a free-standing (100) film of 6 cation layers cut from α-PbO2-type (Pbcn) TiO2, indexed on a 4.5 × 5.5 × 4.9 Å cell, with 1 H2O taken up on each face per 27 Å² cell; r²SCAN+rVV10 (remark: not checked against measurements); layer-averaged bond length for cation layer 1 (layer 1 outermost, both faces averaged) 1.896 angstrom; layer-averaged bond length for cation layer 2 (layer 1 outermost, both faces averaged) 1.940 angstrom; layer-averaged bond length for cation layer 3 (layer 1 outermost, both faces averaged) 1.943 angstrom
a free-standing (111) film of 5 cation layers cut from cubic (Fm-3m) HfO2, with 1 HF taken up on each face per 44 Å² cell; r²SCAN+rVV10 (remark: not checked against measurements; the film left that phase as it relaxed, and what it became depends on the search); layer-averaged bond length for cation layer 1 (layer 1 outermost, both faces averaged) 2.118 angstrom; layer-averaged bond length for cation layer 2 (layer 1 outermost, both faces averaged) 2.146 angstrom; layer-averaged bond length for cation layer 3 (layer 1 outermost, both faces averaged) 2.150 angstrom
free-standing θ-Al2O3(010) slab (C2/m) with 10 cation layers, hkl in the 11.8 × 2.9 × 5.6 Å cell setting, 3 H2O/64 Å² adsorbed on each face; r²SCAN+rVV10 (remark: not checked against measurements); layer-averaged bond length for cation layer 1 (layer 1 outermost, both faces averaged) 1.780 angstrom; layer-averaged bond length for cation layer 2 (layer 1 outermost, both faces averaged) 1.852 angstrom; layer-averaged bond length for cation layer 3 (layer 1 outermost, both faces averaged) 1.846 angstrom; layer-averaged bond length for cation layer 4 (layer 1 outermost, both faces averaged) 1.850 angstrom; layer-averaged bond length for cation layer 5 (layer 1 outermost, both faces averaged) 1.849 angstrom
freestanding Hf0.5Zr0.5O2 membrane with (001) faces and 8 cation layers, derived from the tetragonal P42/nmc polymorph, hkl relative to a 3.6 Å × 3.6 Å × 5.2 Å cell, alternating Hf and Zr cation planes, each surface covered with 2 H2O per 26 Å² cell; r²SCAN+rVV10 (remark: not checked against measurements; it may have no barrier to the lower form; sensitive to the arrangement of H; only metastable); average bond distance in metal layer 1 counting from the face with the higher vacuum energy 2.186 angstrom; average bond distance in metal layer 2 counting from the face with the higher vacuum energy 2.142 angstrom; average bond distance in metal layer 3 counting from the face with the higher vacuum energy 2.171 angstrom; average bond distance in metal layer 4 counting from the face with the higher vacuum energy 2.160 angstrom; average bond distance in metal layer 5 counting from the face with the higher vacuum energy 2.156 angstrom; average bond distance in metal layer 6 counting from the face with the higher vacuum energy 2.152 angstrom